At the r²SCAN level, Cr on the Y site in rhombohedral yttrium oxide fluoride (R-3m) (remark: this charge state isn't settled) shows a distance from the Cr atom to its nearest neighbour, O (charge -3) of 2.02 Å and a displacement of the Cr atom from the lattice site (charge -3) of 0.79 Å.